Formula; Space group; Method; Result
tetragonal BaNiSi₂O₆; I4/mmm; HSE06 hybrid DFT; calculated smallest valence-to-conduction band separation at the same k-point 3.95 eV
rhombohedral Cs₆MgP₂Te; R-3m; DFT (PBE); magnetization M 0.00 Bohr magnetons per atom
orthorhombic LaAuAl; Imm2; DFT (PBEsol); cell volume per atom 22.7 Å³ per atom
cubic LiTiRuSb; F-43m; HSE06 hybrid DFT; calculated smallest valence-to-conduction band separation at the same k-point 2.10 eV
tetragonal silver tetraiodozincate; I-4; r2SCAN+rVV10; magnetization M 0.00 Bohr magnetons per atom
SrPaCu10; R3m; r2SCAN meta-GGA; formation enthalpy 0.01 eV atom⁻¹
orthorhombic PdPt₄Ga₃; Cmmm; DFT (PBE); bulk modulus B_0 184 GPa
tetragonal Li₂SrTiO₄; I-42m; an optimally tuned hybrid (PBE-based, with a spin-orbit correction); calculated lowest direct band gap minus fundamental band gap from the optimally tuned hybrid 0.03 eV